Task: estimate the transition-state theory on HSE06-D3(BJ)//r2SCAN+rVV10 result for the reaction O-H* + Hf(NMe2)4 → O-Hf(NMe2)3* + HNMe2 (Hf(NMe2)4 = tetrakis(dimethylamido)hafnium) at a full inhibitor layer of 3-hexyne (bound by hexyne + H* → C6H11*; 2.7 per nm²), less one molecule per cell, on amorphous MoO3 with 4.1 × 10¹⁴ OH/cm² (model of Mo native oxide) (1.46 nm² supercell, gas pressure 10 Pa) (remark: not checked against measurements; a surface atom is drawn up, over an unknown barrier; from a constrained structure, not a true saddle; one patch of a glass that a learned potential made; with estimated vibrations).
Answer: base-10 logarithm of the unimolecular rate constant from the adsorbed state in s⁻¹ at 250 °C 12.7, log10 of the backward rate constant (s⁻¹) at 250 °C 5.2 and log10 γ (γ = reaction probability per collision) at 250 °C 0.0

Q: What does transition-state theory on rev-vdW-DF2//r2SCAN+rVV10 give for tricarbonyl(cycloheptatriene)molybdenum adsorbed on a full inhibitor layer of aniline (bound by aniline → C6H6N* + ½ H2; 2.7 per nm²) on bare W(110) slab (1.48 nm² supercell, gas pressure 10 Pa) (remark: not checked against measurements; with estimated vibrations)?
A: The log10 of the equilibrium fractional coverage by the intact molecule at 250 °C, ignoring reactions is -8.6.

Q: What does r2SCAN+rVV10 give for the reaction Si(OH)(OtBu)3 → C12H27O4Si* + H* (by O-H scission; Si(OH)(OtBu)3 = tris(tert-butoxy)(hydroxy)silane) at a full inhibitor layer of (dimethylamino)trimethylsilane (bound by SiMe3(NMe2) → SiC5H14N* + ½ H2; 1.9 per nm²), less one molecule per cell, on bare Ru(0001) (1.57 nm² cell) (remark: not checked against measurements; an unconfirmed saddle)?
A: The transition-state energy relative to the separated reactants is -0.85 eV, the transition-state energy relative to the adsorbed state is 0.31 eV and the inhibitor-induced shift in transition-state energy (inhibited minus uninhibited surface, each at its best site) is 0.47 eV.

Q: What does transition-state theory on optB88-vdW//r2SCAN+rVV10 give for the reaction C2F3O* + H2 → C2HF3O + H* at a full inhibitor layer of CF3COOH (bound by CF3COOH → C2OF3* + O* + ½ H2; 3.9 per nm²) on bare Mo(110) slab (1.54 nm² supercell, gas pressure 10 Pa) (remark: r2SCAN+rVV10 missed its lab check on layers' densities and losses; a lower path may exist; the loss may only thin the layer)?
A: The log10 of the net turnover frequency in s⁻¹ at 150 °C, neglecting competing reactions is -7.2, the log10 of the net turnover frequency in s⁻¹ at 250 °C, neglecting competing reactions is -4.2, the log10 of the net turnover frequency in s⁻¹ at 350 °C, neglecting competing reactions is -2.3 and the log10 of the net turnover frequency in s⁻¹ at 450 °C, neglecting competing reactions is -0.9.

Q: What does transition-state theory on HSE06-D3(BJ)//r2SCAN+rVV10 give for the reaction O-H* + Ru(EtCp)(dmpd) → O-Ru(EtCp)* + Hdmpd (Ru(EtCp)(dmpd) = (2,4-dimethylpentadienyl)(ethylcyclopentadienyl)ruthenium) at a full inhibitor layer of (dimethylamino)trimethylsilane (bound by SiMe3(NMe2) + H* → SiC3H9* + C2H7N; 2.8 per nm²), less one molecule per cell, on a-SiO2 with an OH site density of 4.1 sites/nm² (1.45 nm² supercell, gas pressure 10 Pa) (remark: not checked against measurements; from a constrained structure, not a true saddle; one patch of a glass that a learned potential made; the slab has a lower form; the top may be a constrained point on the way into the layer; with estimated vibrations)?
A: The base-10 logarithm of the unimolecular rate constant from the adsorbed state in s⁻¹ at 250 °C is -6.0, the log10 of the backward rate constant (s⁻¹) at 250 °C is 4.2 and the log10 γ (γ = reaction probability per collision) at 250 °C is -17.7.

Q: What does optB88-vdW//r2SCAN+rVV10 give for an inhibitor layer of iodoethane (bound by EtI → C2H5* + I*) on clean TiN (100) facet (simulation cell cross-section 1.78 nm²) (remark: r2SCAN+rVV10 missed its lab check on layers' densities and losses; its electronic state is in doubt)?
A: The saturation packing density, limited by available sites or by a loss of over 0.6 eV in energy gain relative to the first molecule is 2.2 molecules per nm².

Task: estimate the transition-state theory on r2SCAN+rVV10 result for H2 adsorbed on hydroxylated monoclinic ZrO2(-111), with 4.5 bridging OH per nm², carrying the product of Mo(C6H6)2 → Mo(C6H6)* + C6H6 (1.33 nm² cell, gas at 10 Pa) (remark: not checked against measurements; the precursor's own reaction is doubtful).
Answer: log10 of the equilibrium fractional coverage by the intact molecule at 250 °C, ignoring reactions -7.7

Task: estimate the transition-state theory on optB88-vdW//r2SCAN+rVV10 result for the reaction Ru(EtCp)2 → C14H17Ru* + H* (by C-H scission, on the surface's metal atoms; Ru(EtCp)2 = bis(ethylcyclopentadienyl)ruthenium) at a full inhibitor layer of aniline (bound by aniline + OH* → C6H6N* + H2O; 3.8 per nm²), less one molecule per cell, on model Ru native oxide: disordered RuO2 overlayer on Ru(0001), 3.8 OH per nm² (1.57 nm² supercell, gas pressure 10 Pa) (remark: not checked against measurements; its electronic state is in doubt; one patch of a glass that a learned potential made; other bonds change too; the inhibitors move aside, over an unknown barrier; the product can fall back, so it assumes a further step that takes 1 s; with estimated vibrations).
Answer: log10 of the net turnover frequency in s⁻¹ at 150 °C, neglecting competing reactions -7.9, log10 of the net turnover frequency in s⁻¹ at 250 °C, neglecting competing reactions -6.9 and log10 of the net turnover frequency in s⁻¹ at 350 °C, neglecting competing reactions -7.9

Q: What does transition-state theory on r2SCAN+rVV10 give for the reaction Mo(CO)6 → Mo(CO)5* + CO* (and then CO leaves to the gas) on Cu(100), with half a layer of Cl in fourfold hollows (c(2×2)) (1.01 nm² cell, gas at 10 Pa) (remark: this method missed its lab check on sticking probabilities; an upper limit)?
A: The log10 of the net turnover frequency in s⁻¹ at 150 °C, neglecting competing reactions is -12.6, the log10 of the net turnover frequency in s⁻¹ at 250 °C, neglecting competing reactions is -10.1, the log10 of the net turnover frequency in s⁻¹ at 350 °C, neglecting competing reactions is -8.3 and the log10 of the net turnover frequency in s⁻¹ at 450 °C, neglecting competing reactions is -7.0.

Q: What does transition-state theory on rev-vdW-DF2//r2SCAN+rVV10 give for H2 adsorbed on wurtzite CoO(0001) with 5.7 bridging OH per nm² (a model of cobalt's native oxide), carrying the product of MoOF4 → MoOF3* + F* (1.40 nm² cell, gas at 10 Pa) (remark: not checked against measurements; the precursor's own reaction is doubtful; this method nearly closes the oxide's gap)?
A: The log10 of the equilibrium fractional coverage by the intact molecule at 250 °C, ignoring reactions is -7.7.

Q: What does transition-state theory on ωB97M-V//r2SCAN+rVV10 give for the reaction [C4H9S]* + ZnEt2 → Et* + [C4H9S]ZnEt (ZnEt2 = diethylzinc) at a full inhibitor layer of butanethiol (bound by BuSH + OH* → C4H9S* + H2O; 3.3 per nm²) on amorphous HfO2 with 6.7 OH per nm² (1.19 nm² cell, gas at 10 Pa) (remark: not checked against measurements; from a constrained structure, not a true saddle; one patch of a glass that a learned potential made; the constraint may raise the top; with estimated vibrations)?
A: The base-10 logarithm of the unimolecular rate constant from the adsorbed state in s⁻¹ at 250 °C is 7.3.

Task: estimate the HSE06-D3(BJ)//r2SCAN+rVV10 result for the reaction MoCl5 → MoCl3* + Cl* + Cl* (in which further bonds part too) on wurtzite-phase ZnO(0001) hydroxylated to a coverage of 5.6 bridge-bonded OH per nm² (simulation cell cross-section 1.08 nm²) (remark: r2SCAN+rVV10 missed its lab check on barriers; a lower path may exist; includes a rearrangement of the surface; other bonds change too; the polar slab has an unscreened field).
Answer: transition-state energy relative to the adsorbed state 0.56 eV

Q: What does transition-state theory on optB88-vdW//r2SCAN+rVV10 give for the reaction HfCl4 → HfCl3* + Cl* at a full inhibitor layer of (dimethylamino)trimethylsilane (bound by SiMe3(NMe2) → SiC5H14N* + ½ H2; 1.9 per nm²), less one molecule per cell, on bare c-TaN(100) (distorted) (1.54 nm² supercell, gas pressure 10 Pa) (remark: not checked against measurements; its electronic state is in doubt; the ideal slab's distortion is peculiar to this cell; the product can fall back, so it assumes a further step that takes 1 s; with estimated vibrations)?
A: The log10 of the net turnover frequency in s⁻¹ at 150 °C, neglecting competing reactions is 0.3, the log10 of the net turnover frequency in s⁻¹ at 250 °C, neglecting competing reactions is 0.2 and the log10 of the net turnover frequency in s⁻¹ at 350 °C, neglecting competing reactions is 0.2.

Q: What does ωB97M-V//r2SCAN+rVV10 give for the reaction N-H* + Hf(NMe2)4 → N-Hf(NMe2)3* + HNMe2 (Hf(NMe2)4 = tetrakis(dimethylamido)hafnium) at a full inhibitor layer of phenol (bound by phenol → C6H5O* + H*; 1.7 per nm²), less one molecule per cell, on amorphous Si3N4, surface groups: 4.3 NH2/nm² + 4.3 NH/nm² (simulation cell cross-section 1.16 nm²) (remark: not checked against measurements; its edge-sharing tetrahedra may be unusually reactive; one patch of a glass that a learned potential made; the slab has a lower form)?
A: The transition-state energy relative to the separated reactants is -0.81 eV, the transition-state energy relative to the adsorbed state is 0.40 eV, the inhibitor-induced shift in transition-state energy (inhibited minus uninhibited surface, each at its best site) is 0.17 eV, the reaction energy from the separated reactants to the adsorbed products is -1.60 eV and the reaction energy including product desorption, relative to the separated reactants is -1.33 eV.